Within r²SCAN+rVV10, the point defect Br_Se (next to 2 Ge and 1 Sn) in SnGe₃SSe₃ (Pm, No. 6) (1 in 12) (remark: doubtful: it includes the strain energy of another functional's geometry) is found to have an energy of substitution of 0.5 eV.
The point defect Ti_Mg in C15 MgZn₂ (1 in 8) was studied in revPBE, where its energy of substitution equals -0.1 eV.
The point defect As_Te (site 1 of 4) in BiSbSeTe₂ (Cm, No. 8) (1 in 12) was studied in r²SCAN+rVV10 (remark: doubtful: it includes the strain energy of another functional's geometry), where its energy of substitution equals 0.8 eV.
Within AM05, the point defect Al_Si in HfVSi (P4/nmm, No. 129) (1 in 8) (remark: doubtful: it includes the strain energy of another functional's geometry) is found to have an energy of substitution of 1.9 eV.
Within PBE+D3(BJ), the point defect As_C in ZnSiCS (R3m, No. 160) (1 in 7) (remark: doubtful: it includes the strain energy of another functional's geometry) is found to have an energy of substitution of -1.0 eV.
The point defect Ge_Al in AlBNP (P3m1, No. 156) (1 in 9) was studied in SevenNet-0+D3(BJ) (machine-learned potential), where its energy of substitution equals 1.5 eV.
The point defect Ga_Mg in fcc elemental magnesium (1 in 27) was studied in r2SCAN, where its energy of substitution equals -0.3 eV.
Within PET-OMat-S+D3(BJ) (machine-learned potential), the point defect Cd_Al in InGa₂AlO₆ (R3, No. 146) (1 in 4) is found to have an energy of substitution of 6.5 eV.
The point defect Si_Al in Ga₂AlP₂As (P3m1, No. 156) (1 in 4) was studied in PBEsol (remark: doubtful), where its energy of substitution equals 1.5 eV.
Sn substituting for Mg in MgLaGa (P31m) (1 in 9) was studied in r2SCAN, where its energy of substitution equals -0.2 eV.
The point defect O_N in Na₂NBr (P-6m2, No. 187) (1 in 8) was studied in revTPSS (remark: doubtful: it includes the strain energy of another functional's geometry), where its energy of substitution equals -2.0 eV.
Within r2SCAN, the point defect Ga_Ge (site 2 of 4) in Ge₂Si₃ (Imm2, No. 44) (1 in 12) (remark: doubtful) is found to have an energy of substitution of 0.5 eV.
Within PBEsol, Sn substituting for Mo in TaMoN2 (P-3m1) (1 in 9) is found to have an energy of substitution of 3.9 eV.
Mg substituting for Ga in Cu2InGaO4 (P-3m1) (1 in 4) was studied in LDA (remark: doubtful: it includes the strain energy of another functional's geometry), where its energy of substitution equals -1.1 eV.
Within LDA, the point defect Sb_Sn in Cd₂Sn₂GeO₈ (P-1, No. 2) (1 in 4) (remark: doubtful: it includes the strain energy of another functional's geometry) is found to have an energy of substitution of 1.5 eV.
The point defect As_Te (site 8 of 8) in WMo₂SnTe₈ (Pm, No. 6) (1 in 16) was studied in r²SCAN+D3(BJ), where its energy of substitution equals 0.5 eV.
Within PET-MAD-S 1.6+D3(BJ) (machine-learned potential), the point defect Pb_Al (3-fold site) in Al₂NP (P3m1, No. 156) (1 in 18) is found to have an energy of substitution of 2.3 eV.
Within PBEsol, the point defect Bi_Sb (next to 8 Cu and 4 Ni) in Ni₃Cu₃Sb₂ (P-4m2, No. 115) (1 in 8) is found to have an energy of substitution of 1.0 eV.
The point defect Zn_Pd in Co₂PtPdSi₂ (P-4m2, No. 115) (1 in 4) was studied in PBE, where its energy of substitution equals 0.6 eV.
Within PET-OMat-S (machine-learned potential), the point defect Ru_Al in β-cobalt monoaluminide (1 in 16) is found to have an energy of substitution of 2.4 eV.
Within PET-OMat-S (machine-learned potential), the point defect Si_P in SrZn₂P₂ (P-3m1, No. 164) (1 in 12) is found to have an energy of substitution of 1.8 eV.
Within PBEsol, the point defect Ag_Si (site 1 of 3) in SnSi₃O₈ (Pmmm, No. 47) (1 in 9) is found to have an energy of substitution of 10.3 eV.
Within r2SCAN, O substituting for N in LiCa3MgB3N6 (R-3m) (1 in 12) is found to have an energy of substitution of -1.5 eV.
Bi substituting for Se in HfTiSe2Te2 (P2/m) (1 in 8) was studied in MACE-MPA-0 (machine-learned potential) (remark: doubtful: it includes the strain energy of another functional's geometry), where its energy of substitution equals 2.0 eV.
Within MACE-MPA-0 (machine-learned potential), Ga substituting for Sn in AgSn2 (Fm-3m) (1 in 16) is found to have an energy of substitution of 0.0 eV.
The point defect In_Zn in ScZnAlO₄ (R3m, No. 160) (under -3% of biaxial strain in the (0001) plane (on the ordered crystal's own axes), 1 in 4) was studied in r2SCAN, where its energy of substitution equals 2.3 eV.
Within rev-vdW-DF2, the point defect Sc_Sn in TaSn₂Se₆ (P-3m1, No. 164) (1 in 8) (remark: doubtful: it includes the strain energy of another functional's geometry) is found to have an energy of substitution of -2.9 eV.
The point defect As_O (next to 2 Ga) in InGaO₃ (Cm, No. 8) (1 in 18) was studied in PBE, where its energy of substitution equals 4.3 eV.
Within r²SCAN+rVV10, the point defect Sb_Se (next to 3 Ti) in TiMoS₂Se₂ (P3m1, No. 156) (1 in 8) (remark: doubtful: it includes the strain energy of another functional's geometry) is found to have an energy of substitution of 1.8 eV.
Within r2SCAN, the point defect Bi_Sn in SnSi₂Ge₃ (P3m1, No. 156) (1 in 4) is found to have an energy of substitution of 1.1 eV.
Pt substituting for Co in TiMoCo (Ima2) (1 in 8) was studied in PBEsol, where its energy of substitution equals -0.4 eV.
Within MACE-MPA-0 (machine-learned potential), the point defect N_O (site 1 of 2) in GeSiO₄ (C222₁, No. 20) (1 in 16) is found to have an energy of substitution of 4.9 eV.